First-principles data

B3LYP-D4/C-PCM with no outer waters predicts that aqueous [Bi(H2PO4)2(H2O)4]⁺ (distorted pentagonal pyramidal, singlet, ligand bound by 2 phosphoryl O, protonated at phosphoryl O ×4; ligand, in any protonation state: phosphate) has a shortest bond length from Bi to the ligand's phosphoryl O of 2.190 Å, a longest bond length from Bi to the ligand's phosphoryl O of 2.341 Å, a shortest bond length from Bi to water of 2.479 Å and a longest bond length from Bi to water of 2.562 Å.